Simulation summary

According to hybrid DFT (HSE06), the (010) surface of Ga3Al3Sb2PAs3 (Cm) (6.1 Å film) has a mean distance to the closest neighbouring atom of 2.453 angstrom, a z_max − z_min of the slab's atomic positions of 4.838 angstrom and a shortest nearest-neighbor distance of 2.393 angstrom.
According to hybrid DFT (HSE06), a (11-20) thin film of PtFeO₂ (thickness t ≈ 8 Å (ordered-cell indices)) (remark: doubtful) has a work function Φ of 4.21 eV.